## RuNb5 (No. 123), neutral Nb-site vacancy (VNb) (site 3 of 3), 24-atom cell, Nb-rich
DFT-LDA results
remark: doubtful: it includes the strain energy of another functional's geometry
E_f: 3.48 eV

## Ga2BAs3 (No. 119)
DFT (r2SCAN) results
mean atomic volume: 19.5 A^3/atom

## Ni6Co4CuAl (Imm2)
DFT (r2SCAN) results
remark: doubtful: it includes the strain energy of another functional's geometry
ΔEf: -0.08 eV per atom

## AgLi2AsS4(100) (No. 121), 8.3 Å film
r2SCAN+rVV10 results
γ_surf: 0.66 J/m^2